According to HSE, Pt incorporated on the Al sublattice in wurtzite AlN (P63mc, No. 186) (charge -1, spin 1, about Cs symmetry, nucleus: Al with 4 N at 1.89 to 1.90 Å, 4.95 Å from the atom with the most spin) (remark: the isotropic part lacks core polarization) has an isotropic hyperfine parameter a for ²⁷Al of 8.00 MHz and a ²⁷Al anisotropic hyperfine constant b (A∥ = a + 2b) of 0.88 MHz.
At the r2SCAN on HSE06 geometries level, a missing O atom next to interstitial H in theta-Al2O3 (C2/m, No. 12) (charge 0, spin 1/2, on the O site with 3 Al at a mean 1.79 Å, about Cs symmetry, nucleus: Al with 3 O at 1.76 to 1.80 Å and 1 H at 1.93 Å, with the most spin, mean of 2 alike) (remark: this charge is never the stable one; the isotropic part lacks core polarization) shows an isotropic hyperfine parameter a for ²⁷Al of 423 MHz and a ²⁷Al anisotropic hyperfine constant b (A∥ = a + 2b) of 26.2 MHz.